crystal; case; method; remark; result
O-deficient orthorhombic Pca2_1 Hf0.5Zr0.5O2 with uncompensated vacancies on 1.56% of the O sites; (111) film, -2% biaxial strain, Hf16Zr16O63 SQS cell, homogeneous polarization switching via the tetragonal phase; r²SCAN; not checked against measurements; "ferroelectric switching barrier 50.3 meV per formula unit; energy difference between the reversed and initial states at fixed dopant positions 2.8 meV per formula unit; Psp (half the switching charge along c) 56.7 μC/cm²"
O-deficient orthorhombic Pca2_1 HfO2 with uncompensated vacancies on 1.56% of the O sites; (001) film at 0% biaxial strain, Hf32O63 cell, lowest unconstrained path found for polarization reversal in 32 formula units; HSE06 on r²SCAN+rVV10 geometries; "not checked against measurements; a path that begins at a vacancy wasn't tried"; ferroelectric switching barrier 41.1 meV per formula unit
AlN (wurtzite), Ga content 12.5% and Lu content 12.5% of cation sites; 0 GPa, one Al36Ga6Lu6N48 quasirandom supercell, lowest of the unconstrained ferroelectric switching paths found, 48 formula units; r²SCAN+rVV10; not checked against measurements; ferroelectric switching barrier 79.9 meV per formula unit
O-deficient orthorhombic Pca2_1 ZrO2 with uncompensated vacancies on 1.56% of the O sites; (111) film, biaxial strain of +2%, Zr32O63 cell, uniform switching in which the structure passes through the tetragonal phase; GGA-PBEsol; not checked against measurements; "ferroelectric switching barrier 30.7 meV per formula unit; energy difference between the reversed and initial states at fixed dopant positions 2.2 meV per formula unit; Psp (half the switching charge along c) 49.7 μC/cm²"
ZnO (wurtzite), Li content 16.7% and Sc content 16.7% of cation sites; 0 GPa, one Zn32Li8Sc8O48 quasirandom supercell, lowest of the unconstrained ferroelectric switching paths found, 48 formula units; HSE06 on r²SCAN+rVV10 geometries; not checked against measurements; ferroelectric switching barrier 30.0 meV per formula unit
GaN (wurtzite), Zn content 4.17% and Ge content 4.17% of cation sites; stress-free, one Ga44Zn2Ge2N48 SQS, homogeneous ferroelectric reversal along the path through the layered-hexagonal nonpolar reference; GGA-PBEsol; not checked against measurements; "ferroelectric switching barrier 457.1 meV per formula unit; energy difference between the reversed and initial states at fixed dopant positions 0.5 meV per formula unit; Psp (half the switching charge along c) 133.9 μC/cm²"
vacancy-compensated Sr-doped Pca2₁ ZrO2, Sr on 6.25% of cation sites and vacancies on 3.12% of O sites; (111) film, -2% biaxial strain, Zr30Sr2O62 SQS cell, homogeneous polarization switching via Pbcm with O crossing the cation planes; GGA-PBEsol; not checked against measurements; "ferroelectric switching barrier 111.3 meV per formula unit; energy difference between the reversed and initial states at fixed dopant positions 2.4 meV per formula unit; Psp (half the switching charge along c) 63.4 μC/cm²"
AlN (wurtzite), Ca content 16.7% and Hf content 16.7% of cation sites; (0001) thin film, +1% epitaxial strain, one Al32Ca8Hf8N48 SQS supercell, lowest unconstrained path found for ferroelectric switching of 48 f.u.; HSE06 on r²SCAN+rVV10 geometries; not checked against measurements; ferroelectric switching barrier 42.6 meV per formula unit